## cobalt monoboride (CoB) (Cmcm, orthorhombic)
r2SCAN results
mean Bader charge (Co): 0.25 e
mean Bader charge (B): -0.25 e

## RuCeB2 (Pnma, orthorhombic)
r2SCAN results
mean Bader charge (Ce): 1.42 e
mean Bader charge (Ru): -0.32 e
mean Bader charge (B): -0.55 e

## C19H17NaO19Zn3 (P1)
r2SCAN+rVV10 results
mean Bader charge (Na): 0.90 e
mean Bader charge (Zn): 1.42 e
mean Bader charge (H): 0.42 e
mean Bader charge (C): 0.62 e
mean Bader charge (O): -1.27 e

## KBaOsO4 (I4mm)
r2SCAN results
mean Bader charge (K): 0.83 e
mean Bader charge (Ba): 1.57 e
mean Bader charge (Os): 2.31 e
mean Bader charge (O): -1.18 e

## Au9Ag2Cu (P4/mmm, tetragonal)
r2SCAN results
mean Bader charge (Cu): 0.43 e
mean Bader charge (Ag): 0.29 e
mean Bader charge (Au): -0.11 e

## La4P2Se (R-3m, rhombohedral)
r2SCAN+rVV10 results
mean Bader charge (La): 1.28 e
mean Bader charge (P): -1.85 e
mean Bader charge (Se): -1.41 e

## GaRu3Y2 (R-3m, rhombohedral)
r2SCAN results
mean Bader charge (Y): 1.57 e
mean Bader charge (Ru): -0.96 e
mean Bader charge (Ga): -0.24 e

## Ga3Zn4MgY2 (P-4m2, tetragonal)
r2SCAN results
mean Bader charge (Y): 1.65 e
mean Bader charge (Mg): 1.50 e
mean Bader charge (Zn): -0.65 e
mean Bader charge (Ga): -0.74 e

## Ag3Mg6Ba2 (P-62m, hexagonal)
r2SCAN results
mean Bader charge (Ba): 1.19 e
mean Bader charge (Mg): 0.73 e
mean Bader charge (Ag): -2.25 e

## Ir2Mg3P2 (Cmcm, orthorhombic)
r2SCAN results
mean Bader charge (Mg): 1.63 e
mean Bader charge (Ir): -1.54 e
mean Bader charge (P): -0.90 e

## CaCrIn5 (P4/mmm)
r2SCAN results
mean Bader charge (Ca): 1.29 e
mean Bader charge (Cr): 0.35 e
mean Bader charge (In): -0.33 e

## Ti2NpLiO8 (C2/m, monoclinic)
r2SCAN results
mean Bader charge (Li): 0.91 e
mean Bader charge (Np): 2.99 e
mean Bader charge (Ti): 2.32 e
mean Bader charge (O): -1.07 e

## Sn2AlLa (P4/mmm, tetragonal)
r2SCAN results
mean Bader charge (La): 1.25 e
mean Bader charge (Al): -0.08 e
mean Bader charge (Sn): -0.59 e

## Tm4Te4O26S4 (P-1, triclinic)
r2SCAN results
mean Bader charge (Tm): 2.34 e
mean Bader charge (Te): 2.43 e
mean Bader charge (S): 4.14 e
mean Bader charge (O): -1.37 e

## C15H16N4O4 (C2221, orthorhombic)
r2SCAN+rVV10 results
mean Bader charge (C): 0.28 e
mean Bader charge (H): 0.26 e
mean Bader charge (O): -1.24 e
mean Bader charge (N): -0.84 e

## CrAl2Li2SbO8 (Cm, monoclinic)
r2SCAN+U results
mean Bader charge (Li): 0.89 e
mean Bader charge (Al): 2.58 e
mean Bader charge (Cr): 1.85 e
mean Bader charge (Sb): 3.05 e
mean Bader charge (O): -1.48 e